Crystal & Symmetry & Theory & Result \\
\hline
trigonal MgZnGe2Te4 & P3m1 & r²SCAN+rVV10 & density 5.29 g/cm^3; decomposition energy ΔEd (compound minus competing phases) 81 meV per atom; cohesive energy (E_coh) 3.05 eV/atom \\
monoclinic titanium nitride fluoride & P21/c & optB86b-vdW & formation enthalpy -2.4 eV/atom \\